With HSE06 hybrid DFT, we obtain for a V$_\text{Mg}^{×}$ center in Mg$_{2}$LaNi$_{9}$ (R$\bar{3}$m) (36-atom supercell, elemental reference states) (remark: doubtful: it includes the strain energy of another functional's geometry) a formation enthalpy of 2.5 eV.
Calculations on an Y$_\text{i}^{×}$ center in Y$_{5}$Ge$_{3}$ (P6$_{3}$/mcm) (supercell of 32 atoms, under germanium-rich conditions) with PET-OMAD-S (machine-learned potential) yield a formation enthalpy of 4.6 eV.
With optB88-vdW, we obtain for a V$_\text{Se}^{×}$ center in TaPtSe$_{2}$Te$_{2}$ (P$\bar{3}$m1) (24-atom supercell, elemental reference states) (remark: doubtful: it includes the strain energy of another functional's geometry) a formation enthalpy of 1.7 eV.
With N12, we obtain for a Sb$_\text{V}^{×}$ center in VSbO$_{5}$ (C2/c) (28-atom supercell, elemental reference states) (remark: doubtful: it includes the strain energy of another functional's geometry) a formation enthalpy of 4.1 eV.
With BEEF-vdW, we obtain for a V$_\text{Ge}^{×}$ center (site 2 of 11) in Sn$_{2}$Ge$_{11}$Si$_{3}$ (Pm) (32-atom supercell, elemental reference states) (remark: doubtful: it includes the strain energy of another functional's geometry) a formation enthalpy of 1.0 eV.
With PET-OMat-S (machine-learned potential), we obtain for a V$_\text{Zn}^{×}$ center in WFe$_{4}$Zn (F$\bar{4}$3m) (24-atom supercell, elemental reference states) a formation enthalpy of 2.2 eV.
Calculations on a V$_\text{N}^{×}$ center (site 3 of 3) in Ga$_{6}$N$_{3}$P$_{2}$As (Pm) (24-atom supercell, elemental reference states) with DFT (PBEsol) yield a formation enthalpy of 1.8 eV.
Calculations on a neutral Te vacancy (site 3 of 4) in Hf4ZrSe6Te4 (P3m1) (45-atom cell, from the pure elements) with DFT (PBEsol) (remark: doubtful: it includes the strain energy of another functional's geometry) yield a formation enthalpy of 2.2 eV.
Calculations on a neutral Ti-on-Sr antisite in SrCuTiH6 (F-43m) (36-atom cell, from the pure elements) with DFT-LDA (remark: doubtful: it includes the strain energy of another functional's geometry) yield a formation enthalpy of 1.8 eV.
With r2SCAN+D3(BJ), we obtain for a neutral sulfur monovacancy (site 2 of 8) in trigonal WTiMo2S8 (P3m1) (vs. pure elements, 36 atoms/cell) a formation enthalpy of 3.4 eV.
Calculations on a Cu$_\text{i}^{×}$ center in Sc$_{4}$ZrCu (P4/mmm) (24-atom supercell, elemental reference states) with HSE06 hybrid DFT (remark: doubtful: it includes the strain energy of another functional's geometry) yield a formation enthalpy of 0.9 eV.
With DFT (PBEsol), we obtain for a Pt$_\text{Pd}^{×}$ center (site 3 of 4) in Nb$_{2}$PtPd$_{9}$ (P4/mmm) (24-atom supercell, elemental reference states) a formation enthalpy of -0.3 eV.
Calculations on a Ni$_\text{Pt}^{×}$ center in Fe$_{2}$PtPdNi$_{8}$ (P4/mmm) (48-atom supercell, elemental reference states) with BEEF-vdW (remark: doubtful: it includes the strain energy of another functional's geometry) yield a formation enthalpy of -0.2 eV.
Calculations on a Cu$_\text{i}^{×}$ center in CdHgS$_{2}$ (I$\bar{4}$2d) (32-atom supercell, elemental reference states) with r2SCAN+D3(BJ)+SOC (remark: doubtful: it includes the strain energy of another functional's geometry) yield a formation enthalpy of 1.3 eV.
Calculations on a V$_\text{Pt}^{×}$ center (site 2 of 3) in Pt$_{3}$B (P222$_{1}$) (supercell of 32 atoms, under platinum-rich conditions) with HSE06 hybrid DFT (remark: doubtful: it includes the strain energy of another functional's geometry) yield a formation enthalpy of 1.5 eV.
Calculations on a Rh$_\text{Ge}^{×}$ center in RhPtGe (F$\bar{4}$3m) (24-atom supercell, elemental reference states) with HSE06 hybrid DFT (remark: doubtful: it includes the strain energy of another functional's geometry) yield a formation enthalpy of 4.1 eV.
Calculations on a La$_\text{i}^{×}$ center in La$_{3}$Ru$_{2}$Zn$_{9}$ (C2/m) (28-atom supercell, elemental reference states) with MACE-MPA-0 (machine-learned potential) yield a formation enthalpy of 1.4 eV.
Calculations on a V$_\text{Ge}^{×}$ center (3-fold site) in Ca$_{3}$Pt$_{2}$Rh$_{2}$Ge$_{4}$ (Immm) (33-atom supercell, elemental reference states) with PET-MAD-S 1.6 (machine-learned potential) yield a formation enthalpy of 1.8 eV.
With r2SCAN meta-GGA, we obtain for a Li$_\text{i}^{×}$ center in NaIrS$_{2}$ (P$\bar{3}$m1) (36-atom supercell, elemental reference states) a formation enthalpy of 0.9 eV.
With SevenNet-0+D3(BJ) (machine-learned potential), we obtain for a V$_\text{Zn}^{×}$ center (next to 4 Se) in Mg$_{2}$Zn$_{2}$Se$_{3}$Te (Cm) (32-atom supercell, elemental reference states) a formation enthalpy of 2.3 eV.
Calculations on a neutral Sb vacancy (4-fold site) in La2ZrRh4Sb3 (P-4m2) (30-atom cell, from the pure elements) with r2SCAN meta-GGA yield a formation enthalpy of 4.2 eV.
Calculations on a V$_\text{Zr}^{×}$ center in ZrTiFe$_{2}$ (P4/mmm) (32-atom supercell, elemental reference states) with OFR2 (remark: doubtful: it includes the strain energy of another functional's geometry) yield a formation enthalpy of 3.1 eV.
Calculations on a W$_\text{Ni}^{×}$ center in WMoRuNi (Pmmm) (32-atom supercell, elemental reference states) with r2SCAN meta-GGA yield a formation enthalpy of 1.7 eV.
With DFT (PBEsol), we obtain for a V$_\text{K}^{×}$ center in KAuSe$_{2}$ (P4/mbm) (32-atom supercell, elemental reference states) a formation enthalpy of 3.0 eV.
Calculations on a V$_\text{Rb}^{×}$ center in RbKPtTe$_{2}$ (Imm2) (40-atom supercell, elemental reference states) with DFT (PBEsol) yield a formation enthalpy of 2.2 eV.
Calculations on a Ge$_\text{Sn}^{×}$ center (next to 4 Ge) in Sn$_{2}$Si$_{5}$C$_{2}$Ge$_{5}$ (P1) (28-atom supercell, elemental reference states) with HSE06 hybrid DFT (remark: doubtful: it includes the strain energy of another functional's geometry) yield a formation enthalpy of -0.6 eV.
Calculations on a La$_\text{Pd}^{×}$ center (site 1 of 3) in La$_{2}$Pd$_{4}$Zn$_{3}$In (P$\bar{4}$m2) (30-atom supercell, elemental reference states) with PET-MAD-S 1.6 (machine-learned potential) yield a formation enthalpy of 2.3 eV.
With MACE-MPA-0 (machine-learned potential), we obtain for a Cr$_\text{In}^{×}$ center in a sheet of InCrS$_{3}$ (20-atom supercell, elemental reference states) a formation enthalpy of -0.3 eV.
Calculations on a neutral Re vacancy in Ba2ZnReO6 (Fm-3m) (40-atom cell, from the pure elements) with r2SCAN+rVV10 yield a formation enthalpy of 9.0 eV.
With r2SCAN meta-GGA, we obtain for a V$_\text{Ga}^{×}$ center (4-fold site) in ScInGa$_{2}$O$_{6}$ (Cm) (30-atom supercell, elemental reference states) a formation enthalpy of 9.3 eV.
With HSE06 hybrid DFT, we obtain for a V$_\text{Ba}^{×}$ center (7-fold site) in Ba$_{3}$MgAg$_{3}$ (P$\bar{1}$) (28-atom supercell, elemental reference states) (remark: doubtful: it includes the strain energy of another functional's geometry) a formation enthalpy of 1.6 eV.
With HSE06 hybrid DFT, we obtain for a neutral H vacancy in SrH4O2I2 (C2/m) (27-atom cell, from the pure elements) a formation enthalpy of 2.9 eV.